According to PET-OMat-S (machine-learned potential), Pd₂GeSi (P2₁, no. 4) has an isotropic shear modulus μ (Hill approximation) of 22.33 GPa, a Young's modulus (Voigt–Reuss–Hill average) of 61.09 GPa, a Poisson's ratio (Voigt–Reuss–Hill average) of 0.368, a longitudinal wave velocity of the polycrystalline aggregate of 3.599 km/s, an isotropic aggregate V_S of 1.646 km/s and an elastic Debye temperature θ_D of 220.2 K.
According to MACE-MPA-0+D3(BJ) (machine-learned potential), B₄N₃P (P6̄m2, no. 187) has an isotropic shear modulus μ (Hill approximation) of 57.50 GPa, a Young's modulus (Voigt–Reuss–Hill average) of 154.0 GPa, a C11 of 675.6 GPa, a C12 of 396.9 GPa, a C13 of -10.53 GPa and a C33 of 91.71 GPa.
According to SevenNet-l3i5 (machine-learned potential), InScN₂ (R3̄m, no. 166) has an isotropic shear modulus μ (Hill approximation) of 81.24 GPa, a Young's modulus (Voigt–Reuss–Hill average) of 210.8 GPa, a C11 of 308.1 GPa, a C12 of 125.3 GPa, a C13 of 103.8 GPa and a C33 of 284.9 GPa.
According to MACE-MPA-0 (machine-learned potential), GdSm (P6₃/mmc, no. 194) has an isotropic shear modulus μ (Hill approximation) of 23.94 GPa, a Young's modulus (Voigt–Reuss–Hill average) of 59.79 GPa, a C11 of 73.82 GPa, a C12 of 29.14 GPa, a C13 of 18.01 GPa and a C33 of 79.09 GPa.
At the PET-OMat-S+D3(BJ) (machine-learned potential) level, Hg2ZnS3 (I-4m2) shows an isotropic shear modulus μ (Hill approximation) of 19.06 GPa, a Young's modulus (Voigt–Reuss–Hill average) of 51.80 GPa, a C11 of 92.64 GPa, a C12 of 34.78 GPa, a C13 of 54.56 GPa and a C33 of 79.29 GPa.
According to PET-OMat-S (machine-learned potential), Cd₂YSi₂ (P3̄m1, no. 164) has an isotropic shear modulus μ (Hill approximation) of 29.78 GPa, a Young's modulus (Voigt–Reuss–Hill average) of 77.59 GPa, a C11 of 121.1 GPa, a C12 of 42.56 GPa, a C13 of 41.09 GPa and a C33 of 101.1 GPa.
According to DFT (r2SCAN), ReGe2 (C2/m) has an isotropic shear modulus μ (Hill approximation) of 105.2 GPa, a Young's modulus (Voigt–Reuss–Hill average) of 262.0 GPa, a Poisson's ratio (Voigt–Reuss–Hill average) of 0.246, a longitudinal wave velocity of the polycrystalline aggregate of 5.232 km/s, an isotropic aggregate V_S of 3.037 km/s and an elastic Debye temperature θ_D of 397.4 K.
At the PET-OMAD-S+D3(BJ) (machine-learned potential) level, ZnCdMgTe₃ (P3m1, no. 156) shows an isotropic shear modulus μ (Hill approximation) of 13.97 GPa, a Young's modulus (Voigt–Reuss–Hill average) of 37.96 GPa, a C11 of 66.52 GPa, a C12 of 34.36 GPa, a C13 of 31.07 GPa and a C33 of 76.01 GPa.
According to MACE-MPA-0 (machine-learned potential), BaSnO2Se (P4/mmm) has an isotropic shear modulus μ (Hill approximation) of 42.56 GPa, a Young's modulus (Voigt–Reuss–Hill average) of 107.3 GPa, a C11 of 147.3 GPa, a C12 of 76.93 GPa, a C13 of 26.27 GPa and a C33 of 129.7 GPa.
According to MACE-MPA-0 (machine-learned potential), Mg2GaAl3O8 (Cm) has an isotropic shear modulus μ (Hill approximation) of 60.76 GPa, a Young's modulus (Voigt–Reuss–Hill average) of 163.0 GPa, a Poisson's ratio (Voigt–Reuss–Hill average) of 0.341, a longitudinal wave velocity of the polycrystalline aggregate of 8.188 km/s, an isotropic aggregate V_S of 4.022 km/s and an elastic Debye temperature θ_D of 617.4 K.
According to DFT (r2SCAN), rock-salt SnSe (Fm-3m) has an isotropic shear modulus μ (Hill approximation) of 32.33 GPa, a Young's modulus (Voigt–Reuss–Hill average) of 80.84 GPa, a C11 of 137.6 GPa, a C12 of 12.12 GPa, a C44 of 20.04 GPa and a Poisson's ratio (Voigt–Reuss–Hill average) of 0.250. In experiments on SnSe (Pnma), the Young's modulus is 26.4 GPa (ultrasonic pulse echo). In experiments on SnSe (α, Pnma), the shear modulus is 16 GPa and the Poisson's ratio is 0.22.
According to SevenNet-0 (machine-learned potential), Al₂RhCo (P4/mmm, no. 123) has an isotropic shear modulus μ (Hill approximation) of 52.47 GPa, a Young's modulus (Voigt–Reuss–Hill average) of 144.0 GPa, a C11 of 236.1 GPa, a C12 of 160.6 GPa, a C13 of 167.7 GPa and a C33 of 224.6 GPa.